compound	space group	method	distance to the next valence band [eV]
Ca<sub>3</sub>S<sub>2</sub>Se	Immm	DFT-r2SCAN	0.00
cesium hexachloropalladate(IV) (Cs<sub>2</sub>PdCl<sub>6</sub>)	Fm-3m	r2SCAN+rVV10	0.00
KSr2IrH8	P-3m1	DFT-r2SCAN	2.30
CsH<sub>2</sub>N	P1	DFT-r2SCAN	1.94
RhSbSe	Pca21	DFT-r2SCAN	0.19
Li2GaAlSi2O8·2H2O	P21	DFT-r2SCAN	0.00
AgO<sub>8</sub>Se<sub>2</sub>Y	R-3	DFT-r2SCAN	0.00
InK<sub>3</sub>P<sub>2</sub>	Ibam	r2SCAN+rVV10	0.00